DFT results

In2Cu2Te3S [C2], self-trapped electron by r2SCAN+rVV10 (remark: no self-trapped carrier was found) => energy gain upon self-trapping 0.00 eV
VK3O3S [P21/m], N_O, site multiplicity 2, Wyckoff letter e, coordinates 0.69 0.25 0.52 by r2SCAN with HSE06 band edges (remark: further charges may be stable) => E_ZPL (electron capture, initial charge 0) 2.54 eV, Franck–Condon relaxation energy on electron trapping by the 0 charge state 0.94 eV, average phonon energy for electron capture in charge state 0 69 meV, lower bound on the Huang–Rhys factor S for electron capture in charge state 0 13.5, classical CC-diagram barrier to nonradiative electron trapping by a defect of charge 0 0.67 eV, luminescence band maximum for radiative capture of an electron by the defect with charge 0 1.59 eV
Mg0.875Mn0.125Te [P63mc], random alloy by r2SCAN+rVV10 => E_f -1.0 eV per atom
Cs2S2O6 [P63mc], (10-10) surface plane, outermost layer a half layer of Cs, subsurface O, from the bulk band edges by DFT-HSE06 => E_vac − E_CBM -0.4 eV
HfSiO4 [I41/amd], (Si_Hf–V_Hf) defect complex by DFT-HSE06 (remark: the host may rearrange around Si_Hf–v_Hf(+2); another spin is within 0.1 eV) => total magnetic moment in charge state +2 4 μ_B
RuSrO3 [Pnma], V_O⁰, under oxygen-rich conditions, 8d position at fractional coordinates 0.22, 0.53, 0.72 by DFT-r2SCAN => formation energy E_f 4.0 eV
Sc2Te [Pnma], dilute Cu solute by DFT-r2SCAN (remark: it replaces Te) => solution energy at the solubility limit 0.14 eV, volume change ΔV -6.0 Å³ per solute atom
CsFe3(SeO3)2F6 [P-3m1], (11-22) surface, ending in O over half a plane of F, O, half a plane of Se, Fe, half a plane of F, F, O, O, CsFe and O by r2SCAN+U => site-projected magnetic moment of the outermost Fe atoms 3.74 μ_B
GaSiS3 [P-31m] by r2SCAN+rVV10 => electron affinity of the monolayer 4.29 eV, out-of-plane distance between a layer's outermost nuclei 3.15 Å, lattice strain on going from bulk to free-standing monolayer 0.0 %, interlayer spacing in the crystal 6.44 Å, min. interlayer contact length 3.75 Å
wurtzite BAs [P63mc], (10-11) surface plane, outermost layer B, subsurface As by DFT-r2SCAN => average surface energy 1.95 J/m², mean direction-averaged surface stress (tensile positive) 0.8 N/m
Lu2Si2O7 [P43212], (100) surface plane, outermost layer O (out of LuSiO2), subsurface a half layer of O, a half layer of O and LuSiO, from the bulk band edges by DFT-HSE06 => valence band maximum below the vacuum level 9.3 eV
Pd5Te [C2/m], (001) surface plane, outermost layer Te, subsurface Pd by DFT-r2SCAN => work function φ 4.7 eV
chalcopyrite ZnGeAs2, Sb_Ge by DFT-HSE06 (remark: further charges may be stable) => charge-state transition level (+/0) referenced to the VBM 1.03 eV, charge-state transition level (+/0) under the CBM 0.00 eV
AgYBaSe3 [Cmcm], V_Ba, optimal growth conditions for forming the defect by r2SCAN+rVV10 with HSE06 band edges (remark: further charges may be stable) => E_form (E_F at midgap) 0.12 eV
zinc-blende InP, (O_P–S_P) defect complex by DFT-HSE06 => total magnetic moment in charge state +2 0 μ_B
wurtzite ZnO [P63mc], Ga on Zn's site next to Mg on Zn's site by DFT-HSE06 => pair binding energy for E_F at the VBM (positive = bound) -0.01 eV, pair binding energy for E_F at midgap (positive = bound) -0.01 eV, pair binding energy for E_F at the CBM (positive = bound) -0.01 eV, pair binding energy for neutral pair from neutral constituents (positive = bound) -0.01 eV